DFT results

Task: estimate the r2SCAN+rVV10 result for Pd₆Se (space group Pnma).
Answer: density 10.85 g/cm3, E_compound − E_competing phases 87 meV per atom, cohesive energy of the solid 4.24 eV/atom and N(EF) 0.67 per eV per atom